Simulation summary

gas-phase reaction GaMe2(NiPr2) → GaMe2(NHiPr) + propene; PBE0-D3(BJ) (remark: not checked against measurements); reaction enthalpy at 298 K: 69.1 kJ/mol; reaction entropy at 298 K and 1 bar: 195 J/(mol K)
the gas-phase reaction WO2I → WO2 + I; r²SCAN-D4//PBE0-D3(BJ) (remark: not checked against measurements); reaction enthalpy at 298 K: 339.8 kJ/mol